DFT results

Task: estimate the TASK on r²SCAN geometries result for B-site-doped BP (F-43m) with 6.7×10²⁰ Be atoms per cm³ (1.56% of that sublattice) (periodic charge-neutral doping, pristine r2SCAN lattice constants, SOC not included) (remark: not checked against measurements).
Answer: hole Fermi energy (Ev − EF) with the acceptors replaced by host atoms and their holes compensated by jellium 0.260 eV

Task: estimate the r2SCAN result for GaSb (F-43m) with Cd on 3.12% of the Ga sites (5.5×10²⁰ cm⁻³) (periodic array of neutral dopants, at the undoped r2SCAN+rVV10 lattice, no spin-orbit coupling) (remark: not checked against measurements).
Answer: hole Fermi energy (Ev − EF) with the acceptors replaced by host atoms and their holes compensated by jellium 0.253 eV

Q: What does LAK on r²SCAN+rVV10 geometries give for W-site-doped 2H-WSe2 (P63/mmc) with an atomic ratio Hf/(W + Hf) of 4.17% (6.7×10²⁰ cm⁻³) (layered bulk, neutral dopants in a periodic supercell, undoped r2SCAN+rVV10 lattice parameters, without SOC) (remark: not checked against measurements; the sampled k-points may miss some valleys)?
A: The hole Fermi energy (Ev − EF) with the acceptors replaced by host atoms and their holes compensated by jellium is 0.406 eV.

Task: estimate the LAK on r²SCAN geometries result for Sb-site-doped AlSb (F-43m) with 2.7×10²⁰ Si atoms per cm³ (1.56% of that sublattice) (periodically repeated neutral impurity, at the pure host's r2SCAN+rVV10 lattice constants, SOC not included) (remark: not checked against measurements).
Answer: hole Fermi energy (Ev − EF) with the acceptors replaced by host atoms and their holes compensated by jellium 0.115 eV

Q: What does LAK on r²SCAN geometries give for BAs:C (F-43m, [C] = 1.1×10²¹ cm⁻³, 3.12% of the As sublattice) (periodic charge-neutral doping, pristine r2SCAN lattice constants, SOC not included) (remark: not checked against measurements)?
A: The rigid-band Fermi energy measured downward from the valence band edge of the dopant-free host at matched hole density is 0.386 eV and the Fermi-level density of states N(EF) for the same number of holes in rigid host bands is 4.8e+21 per eV per cm³.

Q: What does HSE06 on r²SCAN geometries give for Ge (Fd-3m) doped with 1.56 at.% substitutional V (6.8×10²⁰ cm⁻³) (neutral dopants arranged periodically, fixed undoped r2SCAN cell, without spin-orbit interaction, Ec evaluated at L) (remark: not checked against measurements)?
A: The penetration of the Fermi level into the valence band is 0.237 eV and the EC − EF is 1.113 eV.

Task: estimate the TASK on r²SCAN+rVV10 geometries result for γ-InSe:Zn (R3m) with 2% of In replaced by Zn (3.4 × 10^20 cm^-3) (bulk van der Waals crystal, ordered neutral dopants on the site next to 3 Se and 1 In in the layer's lower half along z, lattice fixed at undoped-host r2SCAN+rVV10 values, 3m site, without spin-orbit coupling) (remark: not checked against measurements; another form is close in energy, and other methods may prefer it).
Answer: hole Fermi energy (Ev − EF) with the acceptors replaced by host atoms and their holes compensated by jellium 0.248 eV

Task: estimate the r2SCAN result for CdTe (F-43m) with Sb on 3.12% of the Te sites (4.5×10²⁰ cm⁻³) (periodic array of neutral dopants, at the undoped r2SCAN+rVV10 lattice, no spin-orbit coupling) (remark: not checked against measurements).
Answer: penetration of the Fermi level into the valence band 0.097 eV and EC − EF 1.220 eV